- M-type GdTaO4: DFT (r2SCAN) unsigned quadrupole coupling constant (QCC) of Ta 1978 MHz, position of the highest-frequency peak in the tantalum NQR spectrum 423 MHz
- Zr3Pt3ZnAl2 (Amm2, orthorhombic): DFT (r2SCAN) Al 3p electron count per atom (filled states) 2.4, centroid of the occupied Al 3p PDOS (EF = 0) -3.26 eV
- BaCa2O3 (P-3m1): DFT (r2SCAN) second-order elastic constant C11 167 GPa, second-order elastic constant C12 59.5 GPa, second-order elastic constant C13 59.0 GPa, second-order elastic constant C33 191 GPa, second-order elastic constant C44 61.5 GPa, second-order elastic constant C14 2.3 GPa
- La5Co2Sb (I4/mcm, tetragonal): DFT (r2SCAN) mean La Bader volume 27.0 Å3, mean Co Bader volume 26.0 Å3, mean Sb Bader volume 41.8 Å3
- BaPd2Si (Pmmn, orthorhombic): DFT (r2SCAN) E_form -0.7 eV per atom
- NiAuZn6 (P4/mmm, tetragonal): DFT (r2SCAN) second-order elastic constant C11 154 GPa, second-order elastic constant C12 116 GPa, second-order elastic constant C13 109 GPa, second-order elastic constant C33 149 GPa, second-order elastic constant C44 55.3 GPa, second-order elastic constant C66 65.9 GPa
- Pd7SnP2 (I4/mmm): DFT (r2SCAN) reflectivity at 450 nm 46 %, reflectivity at 550 nm 55 %, reflectivity at 633 nm 58 %, reflectivity at 650 nm 59 %
- HfZrBiP (P-3m1, trigonal): DFT (r2SCAN) Hf 5d projected DOS at the Fermi level (states/eV per Hf atom) 0.44, Zr 4d projected DOS at the Fermi level (states/eV per Zr atom) 0.42, Bi 6s projected DOS at the Fermi level (states/eV per Bi atom) 0.007, Bi 6p projected DOS at the Fermi level (states/eV per Bi atom) 0.049, P 3p projected DOS at the Fermi level (states/eV per P atom) 0.020
- MgTe (P63/m, hexagonal): r2SCAN+rVV10 effective mass of electrons in the (001) plane 0.31 m_e, electron effective mass along c 0.23 m_e
- Hf5AgSn3 (P63/mcm, hexagonal): DFT (r2SCAN) E_form -0.4 eV per atom
- AgIn17Ga11 (Cm): DFT (r2SCAN) main component Vzz of the EFG tensor at Ag 1.56 ×10²¹ V/m², Ag-site field-gradient asymmetry parameter 0.24
- Sc3P2Te (P-3m1, trigonal): DFT (r2SCAN) E_form -1.6 eV per atom